Calculated properties

- gaseous S(O)H2, name: dihydridooxosulfur: G0W0@ωB97X-D3(BJ)//ωB97X-D3(BJ) (remark: not checked against measurements) ionization energy of occupied level 6, counted from the highest, degenerate levels grouped 23.4 eV, ionization energy of occupied level 7, counted from the highest, degenerate levels grouped 31.8 eV
- hydroxylated monoclinic HfO2(001) slab carrying 7.6 bridging OH groups per square nanometer, band of the O-H stretch of OH bonded to two Hf (3 modes per cell) at the reacting site before the step O-H* + MoO2Cl2 → O-MoO2Cl* + HCl, 1.1 nm² cell: rev-vdW-DF2 average length of the bonds undergoing the stretching vibration 0.971 Å
- aqueous conversion of [Cd(H3SiO4)2(H2O)4] (octahedral, singlet, ligand bound by 2 O, protonated at O ×6) to [Cd(H3SiO4)2(H2O)3] (trigonal bipyramidal, singlet, ligand bound by 2 O, protonated at O ×6), balanced by liquid water; ligand, in any protonation state: silicate: ωB97M-V/SMD//B3LYP-D4 with no outer waters (remark: not checked against measurements) standard Gibbs energy change at 25 °C 10.8 kJ mol⁻¹
- hydroxylated α-Al2O3(0001), with 15.3 bridging OH per nm², O atom (in a molecule with no bond to the surface; bonded to C and Si; one of 3 alike) of intact adsorbed (3-aminopropyl)triethoxysilane, coverage 0.73 per nm²: r²SCAN ΔSCF on r²SCAN+rVV10 geometries (remark: not checked against measurements) core-level O 1s binding-energy shift (relative to O bonded to C and Si in gaseous APTES) -0.11 eV, initial-state part of the O 1s shift (relative to O bonded to C and Si in gaseous APTES) 0.55 eV, final-state (screening) part of the O 1s shift (relative to O bonded to C and Si in gaseous APTES) -0.66 eV